A dilute Sn solute in Zr4BN3 in Pm-3m was studied in DFT-PBEsol, where its ΔH_sol(Sn) equals 4.81 eV, its solution energy of Sn at the solubility limit equals 5.79 eV and its volume change per Sn solute atom equals 2.4 Å3.

Within DFT (r2SCAN), dilute-limit Sn incorporation in Y3Ge5 in Fdd2, #43 is found to have a ΔH_sol(Sn) of 0.42 eV, a solution energy of Sn at the solubility limit of 0.42 eV and a volume change per Sn solute atom of 8.7 Å3.